compound & case & theory & remark & free surface segregation energy, bulk TiSi$_2$ substitutional site → TiSi$_2$ fracture surface (negative when surface-bound) [eV] \\
\hline
Mo-for-Si substitution at the coherent TiSi$_2$(C54)(001)/O-terminated SiO$_2$(α-quartz)(0001) interface & one solute atom per 0.59 nm², matched at 1:1 surface cells, rotated by 0.1°, SiO2 strained by -2.9% and -3.4%, with a the shortest axis and c the longest & r2SCAN meta-GGA & not checked against measurements; an idealized interface, with no sites tried inside the SiO2; may not be fully relaxed; the host has moments that may be an artifact; the conductor would break within itself first; the fracture surfaces are metastable; the bare oxygen-rich face may have a lower form & -1.50 \\